crystal	space group	case	theory	remark	result
Mo2VReS8	Pmm2, #25	-	optB88-vdW	-	density of states within about 0.4 eV of the Fermi energy 0.442 states/eV per atom
AgAl	R-3m, #166	neutral Ag_Al, supercell of 32 atoms, under aluminum-rich conditions	LDA+SOC	doubtful: it includes the strain energy of another functional's geometry	formation energy 0.03 eV
TiVGe4(110) surface	F222, #22	6.5 Å thin film	PBE	-	specific surface energy 1.15 J/m2
WS2	-	sheet	PBE	-	work function 5.67 eV
Cd2PCl(11-20) surface	P3m1, #156	4.3 Å thin film	PBE	-	calculated VBM–CBM gap 2.02 eV
WMoTe4	Cm, #8	isolated sheet, 1 layer thick	HSE06@PBE	-	EA 3.22 eV
Ga2PAs	Pm, #6	neutral V_P (site 2 of 3), supercell size: 24 atoms	r2SCAN	-	calculated energy gap between occupied and unoccupied states 0.000 eV
MgZn2O3	P31m, #157	Ag_Mg, 1 in every 6 substituted	PBEsol	-	net spin magnetization integrated over the cell 0.999 μ_B; maximum local spin moment 0.280 μ_B